Calculated properties

Compound  Symmetry  System  Functional  Result
HfMo₂Cr  P2/m, No. 10  [010], [100] shear strain component = +3.38%  DFT (PBEsol)  mean distance to the nearest neighbour 2.626 Å; shortest distance from Mo to its first shell of neighbours 2.604 Å; longest distance from Mo to its first shell of neighbours 3.290 Å
YGe₂SbTe₅  P3m1, No. 156  lattice fixed to that of ScGe₂SbTe₅  rVV10  mean distance to the nearest neighbour 2.989 Å; mean distance from the Y site to its 6 nearest neighbours 3.078 Å
ordered GaTe₀.₅Se₀.₅  P6̄m2, No. 187  +2% axial strain along [112̄0] at fixed cross-section  PBE+D3(BJ)  mean distance to the nearest neighbour 2.517 Å; shortest distance from Se to its first shell of neighbours 2.527 Å; longest distance from Se to its first shell of neighbours 2.543 Å
2H-gallium monophosphide  -  [112̄0], [0001] shear strain component = +3.6%  DFT (PBE)  mean distance to the nearest neighbour 2.372 Å; shortest distance from P to its first shell of neighbours 2.372 Å; longest distance from P to its first shell of neighbours 2.392 Å
Li₅SbO  F4̄3m, No. 216  lattice fixed to that of Li₅BiO  DFT (PBEsol)  mean distance to the nearest neighbour 2.130 Å; mean distance from the Sb site to its 16 nearest neighbours 3.279 Å
MgCuF₄  Cmmm, No. 65  lattice fixed to that of MgMnF₄  DFT (PBE)  mean distance to the nearest neighbour 2.065 Å; mean distance from the Cu site to its 6 nearest neighbours 2.093 Å
tetragonal BaNi2As2  I4/mmm  +2.4% uniaxial strain along [110], other dimensions held  DFT (PBEsol)  mean distance to the nearest neighbour 2.552 Å; shortest distance from Ni to its first shell of neighbours 2.342 Å; longest distance from Ni to its first shell of neighbours 2.342 Å
ScVGe₄  F222, No. 22  (010)-plane biaxial strain: +1%, cell clamped out of plane  DFT (PBE)  mean distance to the nearest neighbour 2.695 Å; shortest distance from V to its first shell of neighbours 2.701 Å; longest distance from V to its first shell of neighbours 2.961 Å
Co₃Pt₂Ni₃  P4̄m2, No. 115  (001)-plane biaxial strain: +1.6%, cell clamped out of plane  DFT-LDA  mean distance to the nearest neighbour 2.537 Å; shortest distance from Co to its first shell of neighbours 2.532 Å; longest distance from Co to its first shell of neighbours 2.565 Å
GeSi₅C₆  P3m1, No. 156  lattice fixed to that of PbSi₅C₆  DFT (PBE)  mean distance to the nearest neighbour 1.959 Å; mean distance from the Ge site to its 4 nearest neighbours 2.016 Å
CuPt-ordered Ga₀.₅Al₀.₅As  R3m, No. 160  (0001)-plane biaxial strain: +2%, cell clamped out of plane  DFT (PBE)  mean distance to the nearest neighbour 2.503 Å; shortest distance from As to its first shell of neighbours 2.497 Å; longest distance from As to its first shell of neighbours 2.529 Å
Ga₂AlInAsBi₃  Cm, No. 8  +2% axial strain along [010] at fixed cross-section  DFT (PBEsol)  mean distance to the nearest neighbour 2.645 Å; shortest distance from Al to its first shell of neighbours 2.599 Å; longest distance from Al to its first shell of neighbours 2.847 Å
ZnIn₂  I4/mcm, No. 140  +2.4% axial strain along [001] at fixed cross-section  DFT (PBE)  mean distance to the nearest neighbour 2.960 Å; shortest distance from In to its first shell of neighbours 3.012 Å; longest distance from In to its first shell of neighbours 3.751 Å
ordered Zr₀.₅Hf₀.₅GeSi  C2, No. 5  lattice fixed to that of ZrTiGe₂Si₂  DFT (PBEsol)  mean distance to the nearest neighbour 2.624 Å; mean distance from the Hf site to its 14 nearest neighbours 2.942 Å
ordered AlIn₀.₅Ga₀.₅O₃  P3̄m1, No. 164  +2.25% axial strain along [0001] at fixed cross-section  DFT-LDA  mean distance to the nearest neighbour 1.918 Å; shortest distance from Ga to its first shell of neighbours 2.058 Å; longest distance from Ga to its first shell of neighbours 2.058 Å
BaNaP6  Cm  +2.25% shear strain between [001] and [010]  r2SCAN meta-GGA  mean distance to the nearest neighbour 2.403 Å; shortest distance from Ba to its first shell of neighbours 3.163 Å; longest distance from Ba to its first shell of neighbours 4.166 Å
In₂Ga₃AlP₆  Cm, No. 8  (100)-plane biaxial strain: +1.6%, cell clamped out of plane  DFT (PBEsol)  mean distance to the nearest neighbour 2.407 Å; shortest distance from P to its first shell of neighbours 2.338 Å; longest distance from P to its first shell of neighbours 2.564 Å
Sb₄Ga₂Se₆Te₃  -  sheet, in-plane strain: +4%, biaxial  DFT (PBE)  mean distance to the nearest neighbour 2.667 Å; height between the outermost atoms 7.951 Å; shortest distance from Se to its first shell of neighbours 2.449 Å; longest distance from Se to its first shell of neighbours 2.884 Å
ordered Zr₀.₅Ti₀.₅Se₂  P2/m, No. 10  (100)-plane biaxial strain: +2.4%, cell clamped out of plane  r2SCAN+D3(BJ)  mean distance to the nearest neighbour 2.609 Å; shortest distance from Zr to its first shell of neighbours 2.689 Å; longest distance from Zr to its first shell of neighbours 2.693 Å
Hf3Si3N8  R3  +2.25% uniaxial strain along [0001], other dimensions held  DFT (PBE)  mean distance to the nearest neighbour 1.818 Å; shortest distance from Hf to its first shell of neighbours 1.973 Å; longest distance from Hf to its first shell of neighbours 2.263 Å
MnFeNi₆  P4/mmm, No. 123  (001)-plane biaxial strain: -3.6%, cell clamped out of plane  DFT (PBEsol)  mean distance to the nearest neighbour 2.385 Å; shortest distance from Mn to its first shell of neighbours 2.385 Å; longest distance from Mn to its first shell of neighbours 2.446 Å
Ga7Te10  R32  +2.4% uniaxial strain along [1-100], other dimensions held  r2SCAN meta-GGA  mean distance to the nearest neighbour 2.611 Å; shortest distance from Te to its first shell of neighbours 2.562 Å; longest distance from Te to its first shell of neighbours 2.706 Å
ordered PdPtGe₀.₅Si₁.₅  Pm, No. 6  lattice fixed to that of Pd₂Ni₂GeSi₃  DFT (PBE)  mean distance to the nearest neighbour 2.417 Å; mean distance from the Pt site to its 10 nearest neighbours 2.617 Å
PtPd3SiGe3  Pm  +2% biaxial strain in the (001) plane, other dimensions held  DFT (PBE)  mean distance to the nearest neighbour 2.518 Å; shortest distance from Ge to its first shell of neighbours 2.541 Å; longest distance from Ge to its first shell of neighbours 3.078 Å
ordered BaZr₀.₅Hf₀.₅O₃  P4/mmm, No. 123  lattice fixed to that of Ba₂ZrTiO₆  DFT (PBE)  mean distance to the nearest neighbour 2.237 Å; mean distance from the Hf site to its 6 nearest neighbours 2.067 Å
YSc₂In₂N₅  R3m, No. 160  (0001)-plane biaxial strain: +2.4%, cell clamped out of plane  DFT-LDA  mean distance to the nearest neighbour 2.312 Å; shortest distance from In to its first shell of neighbours 2.331 Å; longest distance from In to its first shell of neighbours 2.358 Å
TiMoN₂  P3̄m1, No. 164  lattice fixed to that of ZrMoN₂  DFT (PBEsol)  mean distance to the nearest neighbour 2.222 Å; mean distance from the Ti site to its 6 nearest neighbours 2.212 Å
ordered Mg₀.₂₅Cd₀.₇₅S₀.₇₅Se₀.₂₅  Pm, No. 6  lattice fixed to that of MgZn₃S₃Se  DFT (PBE)  mean distance to the nearest neighbour 2.383 Å; mean distance from the Cd site to its 4 nearest neighbours 2.447 Å
Hf2SiC3  Cm  on the lattice of Ge2SiC3  DFT (PBEsol)  mean distance to the nearest neighbour 1.872 Å; mean distance from the Hf site to its first shell of neighbours 2.333 Å
SrCu₂O₂  I4₁/amd, No. 141  (001)-plane biaxial strain: +3%, cell clamped out of plane  DFT (PBE)  mean distance to the nearest neighbour 1.999 Å; shortest distance from Cu to its first shell of neighbours 1.876 Å; longest distance from Cu to its first shell of neighbours 1.876 Å
CoZn₅O₆  P3m1, No. 156  (0001)-plane biaxial strain: +2%, cell clamped out of plane  DFT (PBEsol)  mean distance to the nearest neighbour 1.990 Å; shortest distance from Co to its first shell of neighbours 1.965 Å; longest distance from Co to its first shell of neighbours 1.987 Å
Mg4Se3S  Pm-3m  +1.2% shear strain between [001] and [110]  DFT (PBE)  mean distance to the nearest neighbour 2.719 Å; shortest distance from Se to its first shell of neighbours 2.719 Å; longest distance from Se to its first shell of neighbours 2.719 Å